Computed values

| Formula | Symmetry | Case | Method | Remark | Result |
|---|---|---|---|---|---|
| ZnSe2O5 | Pbcn | (010) surface, ending in ZnO3 over 2 Se, from the bulk band edges | r²SCAN | - | EA 3.8 eV |
| zincblende GaP | F4̄3m, no. 216 | Zn–Cd defect pair (ZnGa–CdGa) | r²SCAN | - | E(-1/-2) - E_VBM 0.38 eV |
| Sc3Rh5B2 | P4/mbm | (110) surface, ending in half a plane of Sc over ScRh2 | r²SCAN | - | surface energy per unit area 2.2 J m⁻² |
| Cu2HgSnSeS3 | Cm | Sb on Sn's site, in the growth that favours it most | r2SCAN with HSE06 band edges | further charges may be stable | ΔH_f (E_F = E_VBM + E_g/2) 0.52 eV |
| cubic GaAs | - | Si–B defect pair (SiGa–BGa) | r²SCAN | - | relative energy of the most stable configuration found at 5.67 Å separation (q = +1, closest pair set to zero) -0.06 eV |
| KLiWO₄·H₂O | Pbca, no. 61 | neutral K vacancy (VK), K-rich | r²SCAN | - | defect formation energy 6.2 eV |
| Ta₂GaC MAX phase | - | dilute La solute | r²SCAN | it replaces Ta | ΔH_sol at saturation 3.95 eV; solute-induced volume change 15.5 Å³ per solute atom |
| ordered Mg₀.₂₅Zn₀.₇₅Se | P4̄3m, no. 215 | Zn-site Li (LiZn), in the growth that favours it most | r2SCAN with HSE06 band edges | further charges may be stable | charge-state +1 formation energy (E_F at the VB maximum) 1.22 eV; charge-state 0 formation energy (E_F at the VB maximum) 0.99 eV; charge-state -1 formation energy (E_F at the VB maximum) 1.39 eV |
| O7 V1 Y3 | C222₁, no. 20 | (110) facet, top layer O, then O and O, from the bulk band edges | HSE | - | ionization energy 7.2 eV |
| Al1 Mg1 Se4 Y1 | Imma, no. 74 | Al-site Be (BeAl), in the growth that favours it most | r2SCAN+rVV10 with HSE06 band edges | - | charge-state +3 formation energy (E_F at the VB maximum) 1.62 eV; charge-state +2 formation energy (E_F at the VB maximum) 1.13 eV; charge-state 0 formation energy (E_F at the VB maximum) 1.50 eV; charge-state -1 formation energy (E_F at the VB maximum) 1.85 eV |
| Cu1 O6 Pt1 Sr3 | C2/c, no. 15 | (111̄) facet, top layer Sr, then Sr and 2 O, from the bulk band edges | r²SCAN | - | EA 1.7 eV |
| B4 O11 Sc2 Sr2 | P1̄, no. 2 | Sc-site Zr (ZrSc) | DD-RSH-CAM | - | E(+1/0) - E_VBM 6.49 eV; E_CBM - E(+1/0) 2.21 eV |
| cubic Y2O3 | Ia-3 | N on O's site next to N on O's site | PBE0 | N_O–N_O(+4) may not be converged; the host may rearrange around N_O–N_O(+4) | pair binding energy (N_O[+2] + N_O[+2] -> (N_O–N_O)[+4], energy cost of separating the pair) 2.92 eV |
| half-Heusler ScNiSb | - | Sc vacancy (VSc) | r2SCAN with HSE06 band edges | further charges may be stable | number of unpaired electrons in the -1 charge state 2; number of unpaired electrons in the -2 charge state 1; number of unpaired electrons in the -3 charge state 0.00 |
| Al13 Os4 | C2/m, no. 12 | Al diffusing interstitially, path: the easiest | r2SCAN on a learned potential's paths | - | diffusion barrier 0.34 eV |
| ordered HgTe₀.₂Se₀.₈ | P3m1, no. 156 | - | r2SCAN+rVV10 | - | density of states at the Fermi energy including spin-orbit interaction 0.02 per eV per atom |